DFT results

Calculations on a (111) slab of L12 Pt3Mn (11.2 Å film) with r2SCAN yield a total magnetic moment per atom of 1.19 Bohr magnetons per atom.

With PBE+U, we obtain for KLaTi2O6 (Fm-3m) an arithmetic mean of the Voigt and Reuss shear moduli of 105.7 GPa, a Hill Young's modulus E_H of 264.0 GPa, a C11 of 318.9 GPa, a C12 of 104.0 GPa, a C44 of 104.5 GPa and a polycrystalline Poisson's ratio ν (Hill average) of 0.249.

With SevenNet-0+D3(BJ) (machine-learned potential), we obtain for spinel MgIn2O4 (Fd-3m) a highest Γ-point phonon frequency of the simulation cell of 576.0 cm^-1.

With PBE, we obtain for Si3Ge2C (Pm) a volume of 17.5 Å³/atom.

With HSEsol, we obtain for the (11-20) surface of Al2NP (P3m1) (6.9 Å film) an ionization energy of 5.82 eV.

Calculations on a free-standing 2D crystal of PbSe (Cmcm) (2 layers) with LDA yield an ionization energy of 4.58 eV.

With r2SCAN, we obtain for Re3N (P-6m2) a volume of 12.2 Å³/atom.

With PBEsol, we obtain for vanadium replacing Sb in TaSbO5 (Amm2) (1 in 4) (remark: doubtful: it includes the strain energy of another functional's geometry) a substitution energy of -4.63 eV.

Calculations on Bi replacing Mo (Bi_Mo) (site 1 of 3) in ordered MoS0.5Se1.5 (P-6m2) (1 in 12) with PBE+rVV10L (remark: doubtful) yield a net magnetic moment of the simulation cell (spin only) of 0.491 μ_B and a maximum site-projected spin moment of 0.185 μ_B.

With PBE, we obtain for Co2HfSi2 (I4/mmm) a DOS near E_F (about ±0.2 eV) of 0.494 states/eV per atom.

With PBE, we obtain for a (010) slab of orthorhombic CoTe2 (Pnnm) (12.6 Å film) a specific surface energy of 0.33 J/m2.

Calculations on a (100) slab of ScSrSi4 (I-4m2) (4.2 Å film) with PBEsol yield a specific surface energy of 0.85 J/m2.